Simulation summary

r²SCAN predicts that a neutral O interstitial in TaNb3Co6Cu2 [Cm] (36-atom cell, from the pure elements) has an E_f of -2.71 eV.

HISS predicts that the Fe2HfF8 (110) surface [I-42m] (3.5 Å film) (remark: doubtful: the run may have ended in a false, metastable or unconverged electronic or spin state) has a theoretical band gap of 4.46 eV.

r²SCAN predicts that Ni at the Ti position in CaTi2O4 [Cmcm] (1 in 12) has a substitution energy E_sub of 3.29 eV.

rev-vdW-DF2 gives the Pd4Au3Sn (100) surface [I4/mmm] (8.4 Å film) (remark: doubtful: it includes the strain energy of another functional's geometry) a surface energy of 1.36 J/m2.

MACE-MPA-0 (machine-learned potential) gives ordered SrSe0.8Te0.2 [I4/m] an elastic stiffness coefficient c44 of 20.59 GPa, a VRH Poisson's ratio of 0.226, a speed of sound (longitudinal, polycrystalline) of 4.040 km s⁻¹, a polycrystalline transverse sound velocity of 2.404 km s⁻¹ and a Debye temperature derived from elastic moduli of 248.2 K.

GGA-PBEsol gives Cl at the B position in iridium monoboride [P-6m2] (1 in 18) a density of states within about 0.4 eV of the Fermi energy of 0.331 states/eV per atom.

GGA-PBEsol predicts that Ge substituting for Ga (next to 1 In and 3 S) in a sheet of In2Ga2S3Se (12.5% Ge) (remark: doubtful) has a WF of 4.65 eV.

PBEsol+DMFT gives Cl substituting for Se (next to 1 Mo and 2 V) in MoVSe4 [Pmma] (12.5% Cl) a maximum long-time d-shell magnetic moment in the paramagnetic phase of 0.459 μ_B and a max. instantaneous d moment of 1.882 μ_B.

HSE gives RhPd2Pt6 [Immm] a ΔE_f of 0.00 eV per atom.

HSE predicts that CaPdAs2 [P2_1/m] has a density of states within about 0.4 eV of the Fermi energy of 0.287 states/eV per atom.

DD-r2SCANH gives Pb substituting for Cu in delafossite CuAlO2 [R-3m] (6.25% Pb) a theoretical widest band gap in the vicinity of the Fermi level of 1.726 eV, a theoretical E_gap (HOMO-LUMO) of 0.000 eV, a total spin moment m_s of the cell of 1 μ_B and a largest single-site spin moment (m_max) of 0.080 μ_B.

r²SCAN gives the BaCu (11-20) surface [R-3m] (8.7 Å film) a density of states within about 0.2 eV of the Fermi energy of 0.679 states/eV per atom.

HSE gives the Cu2SnP2 (10-11) surface [P-3m1] (8.8 Å film) a WF of 4.56 eV.

r²SCAN gives Pb at the Ti position in cubic Laves phase TiCo2 (1 in 8) a density of states within about 0.4 eV of the Fermi energy of 1.345 states/eV per atom.

r2SCAN+D3(BJ)-ATM predicts that Re at the Pd position in L12 PdCu3 [Pm-3m] (1 in 8) has a substitution energy E_sub of 2.61 eV.

HSE predicts that a neutral Hf-site vacancy in Sc3Hf3MnBi2 [P-62m] (27-atom cell, from the pure elements) (remark: doubtful: it includes the strain energy of another functional's geometry) has an E_f of 1.60 eV.

r2SCAN+rVV10 gives a neutral Sb-on-Ni antisite defect (site 2 of 3) in Ca2Ni4InSb3 [P-4m2] (30-atom cell, from the pure elements) an E_f of 1.92 eV.

MS-B86bl gives the VNi (110) surface [P4/mmm] (10.6 Å film) a WF of 4.20 eV.

r²SCAN gives a neutral Y-site vacancy (11-fold site) in Y6NiSb2 [P-62m] (27-atom cell) a density of states within about 0.4 eV of the Fermi energy of 0.674 states/eV per atom, a DOS spin polarization near E_F of 25.42 % and a largest single-site spin moment (m_max) of 0.509 μ_B.

r²SCAN predicts that the Sc4Ga2O (100) surface [I4/mmm] (6.3 Å film) has a WF of 3.04 eV.

GGA-PBEsol gives the Cu3ZnAl2 (001) surface [Imma] (12.5 Å film) a surface energy of 1.16 J/m2.

vdW-DF-cx predicts that neutral H at an interstitial site in IrSn4 [C2/m] (30-atom cell, Ir-rich) (remark: doubtful: it includes the strain energy of another functional's geometry) has an E_f of 0.44 eV.

SG4 predicts that Pt substituting for Ni in Ta2Rh5Ni [Pbam] (1 in 4) has a density of states within about 0.4 eV of the Fermi energy of 0.631 states/eV per atom.

EV93 predicts that a neutral Cr vacancy in LaCr6S8 [R-3] (30-atom cell) (remark: doubtful: the run may have ended in a false, metastable or unconverged electronic or spin state) has a density of states within about 0.4 eV of the Fermi energy of 0.474 states/eV per atom, a DOS spin polarization near E_F of 2.55 %, a total spin moment m_s of the cell of 5.925 μ_B and a largest single-site spin moment (m_max) of 2.118 μ_B.